DFT results

Compound  Space group  System  Theory  Remark  Result
trigonal ordered MoS1.25Se0.25Te0.5  P3m1  -1.5% (0001) biaxial strain  rev-vdW-DF2  -  energy difference ΔE with respect to the unstrained lattice 6.903 meV per atom; mean in-plane stress (negative in compression) -3.655 GPa
trigonal ordered Al0.5In0.5CuO2  P-3m1  (0001) plane strained biaxially by -2.4%, remaining dimensions unchanged  PBEsol  -  energy difference ΔE with respect to the unstrained lattice 14.25 meV per atom; mean in-plane stress (negative in compression) -7.677 GPa
trigonal ordered W0.25Mo0.75SSe  P3m1  +2.4% (0001) biaxial strain  PET-OMat-S+D3(BJ) (machine-learned potential)  -  energy difference ΔE with respect to the unstrained lattice 15.58 meV per atom; mean in-plane stress (negative in compression) 5.428 GPa
trigonal MgZn5O6  P3m1  under uniaxial strain of -3% in the [1-100] direction  PET-MAD-S 1.6 (machine-learned potential)  -  energy difference ΔE with respect to the unstrained lattice 3.881 meV per atom; σ_uniaxial (tensile > 0) -3.413 GPa
layered hexagonal AlN  -  (10-10) plane strained biaxially by +1.5%, remaining dimensions unchanged  rev-vdW-DF2  -  energy difference ΔE with respect to the unstrained lattice 5.890 meV per atom; mean in-plane stress (negative in compression) 6.155 GPa
orthorhombic HfSnO4  Cmmm  under uniaxial strain of -1% in the [010] direction  PBE  -  energy difference ΔE with respect to the unstrained lattice 1.640 meV per atom; σ_uniaxial (tensile > 0) -3.881 GPa
β′-MoO3  P21/c  +0.5% (001) biaxial strain  r²SCAN  -  energy difference ΔE with respect to the unstrained lattice 0.227 meV per atom; mean in-plane stress (negative in compression) 0.529 GPa
orthorhombic Ag2PbGeTe4  Ama2  -2.4% (001) biaxial strain  PBEsol  -  energy difference ΔE with respect to the unstrained lattice 4.914 meV per atom; mean in-plane stress (negative in compression) -1.032 GPa
orthorhombic MnFe2Pt4Ni5  Pmmm  under uniaxial strain of +2% in the [100] direction  SevenNet-l3i5 (machine-learned potential)  -  energy difference ΔE with respect to the unstrained lattice 2.310 meV per atom; σ_uniaxial (tensile > 0) 2.936 GPa
LiBr  P63/mmc  -3% biaxial strain in the (10-10) plane  PET-OMAD-S+D3(BJ) (machine-learned potential)  -  energy difference ΔE with respect to the unstrained lattice 7.557 meV per atom; mean in-plane stress (negative in compression) -2.368 GPa
Pb2HfTiO6  Pmm2  -2% biaxial strain in the (001) plane  SevenNet-l3i5 (machine-learned potential)  -  energy difference ΔE with respect to the unstrained lattice 4.681 meV per atom; mean in-plane stress (negative in compression) -2.072 GPa
orthorhombic Co3Cu3Sn2  Amm2  -1.5% (001) biaxial strain  SevenNet-l3i5 (machine-learned potential)  -  energy difference ΔE with respect to the unstrained lattice 3.259 meV per atom; mean in-plane stress (negative in compression) -2.546 GPa
δ-MoN  P63mc  -0.75% (0001) biaxial strain  PET-OMat-S (machine-learned potential)  -  energy difference ΔE with respect to the unstrained lattice 1.796 meV per atom; mean in-plane stress (negative in compression) -3.746 GPa
AlB3P4  P-43m  +0.5% uniaxial strain along [111]  GFN1-xTB (tight binding)  -  energy difference ΔE with respect to the unstrained lattice 0.236 meV per atom; σ_uniaxial (tensile > 0) 1.060 GPa
rhombohedral MgGeN2  R3m  -0.8% (0001) biaxial strain  WC  -  energy difference ΔE with respect to the unstrained lattice 1.516 meV per atom; mean in-plane stress (negative in compression) -2.568 GPa
ordered Mo0.5W0.5S2  -  isolated sheet, uniaxially strained in-plane by +1.5%, normal to a shortest lattice vector  Stillinger-Weber (force field)  -  energy difference ΔE with respect to the unstrained lattice 2.148 meV per atom; σ2D (uniaxial, tensile positive) 1.615 N/m
monoclinic Sn2Ge3Si7  Cm  +3% [001] uniaxial strain, lateral dimensions fixed  GFN1-xTB (tight binding)  -  energy difference ΔE with respect to the unstrained lattice 8.861 meV per atom; σ_uniaxial (tensile > 0) 3.775 GPa
Si3Ge2Sn  P3m1  +3.6% biaxial strain in the (0001) plane  PBE  -  energy difference ΔE with respect to the unstrained lattice 26.85 meV per atom; mean in-plane stress (negative in compression) 4.662 GPa
Ca2RuO4  Cmce  +2% biaxial strain in the (001) plane, other dimensions held  PET-OMat-S (machine-learned potential)  -  energy difference ΔE with respect to the unstrained lattice 9.737 meV per atom; mean in-plane stress (negative in compression) 5.837 GPa
monoclinic In4Al2P5Sb  Pm  under uniaxial strain of -3% in the [001] direction  PET-OMAD-S (machine-learned potential)  -  energy difference ΔE with respect to the unstrained lattice 6.988 meV per atom; σ_uniaxial (tensile > 0) -2.962 GPa
Bi2RuFeO6  R3  -1.2% biaxial strain in the (0001) plane  MACE-MPA-0 (machine-learned potential)  -  energy difference ΔE with respect to the unstrained lattice 2.252 meV per atom; mean in-plane stress (negative in compression) -2.442 GPa
PbSnSeTe  P4/mmm  +2% uniaxial strain along [110]  PET-MAD-S 1.6 (machine-learned potential)  -  energy difference ΔE with respect to the unstrained lattice 3.786 meV per atom; σ_uniaxial (tensile > 0) 1.888 GPa
alpha-cristobalite SiO2  -  +1.2% (001) biaxial strain  PBEsol  -  energy difference ΔE with respect to the unstrained lattice 0.187 meV per atom; mean in-plane stress (negative in compression) 0.593 GPa
MgCdSiGeO6  R3  +1.5% biaxial strain in the (0001) plane  MACE-MPA-0 (machine-learned potential)  -  energy difference ΔE with respect to the unstrained lattice 6.332 meV per atom; mean in-plane stress (negative in compression) 6.410 GPa
Sb2Se2Te  R3m  +2% biaxial strain in the (0001) plane, other dimensions held  PBE+D3(BJ)  -  energy difference ΔE with respect to the unstrained lattice 7.454 meV per atom; mean in-plane stress (negative in compression) 2.092 GPa
Ga2SeS  -  sheet, -0.5% biaxial strain in its plane  LDA  -  energy difference ΔE with respect to the unstrained lattice 0.610 meV per atom; mean normal membrane stress (tension positive) -0.548 N/m
PbVO3  P4mm  +1.5% biaxial strain in the (001) plane  CHGNet 0.3.0 (machine-learned potential)  doubtful: it relaxed to a cell whose proportions differ from the given one's by over 8%  energy difference ΔE with respect to the unstrained lattice 2.625 meV per atom; mean in-plane stress (negative in compression) 1.837 GPa
monoclinic GeSi2O6  C2  under uniaxial strain of +3% in the [100] direction  r²SCAN  -  energy difference ΔE with respect to the unstrained lattice 2.348 meV per atom; σ_uniaxial (tensile > 0) 1.951 GPa
orthorhombic Ti3GeO8  Cmmm  +2.4% (010) biaxial strain  rigid-ion Morse (force field)  -  energy difference ΔE with respect to the unstrained lattice 19.18 meV per atom; mean in-plane stress (negative in compression) 12.00 GPa
Zr2Nb3CN4  Immm  -2% biaxial strain in the (001) plane  PBE  -  energy difference ΔE with respect to the unstrained lattice 14.27 meV per atom; mean in-plane stress (negative in compression) -9.719 GPa
monoclinic ordered In0.5Ga0.25Al0.25N  Pm  under uniaxial strain of -1% in the [010] direction  PET-OMat-S (machine-learned potential)  -  energy difference ΔE with respect to the unstrained lattice 0.862 meV per atom; σ_uniaxial (tensile > 0) -2.063 GPa
TiWO5  Pmn21  +6.75% shear strain between [010] and [001]  MACE-MPA-0 (machine-learned potential)  -  energy difference ΔE with respect to the unstrained lattice 10.72 meV per atom; shearing stress 3.721 GPa